[r2SCAN+rVV10] Na5CeS4 (Immm): distance to the next valence band of its spin = 1.74 eV, distance to the valence top of the other spin = 1.74 eV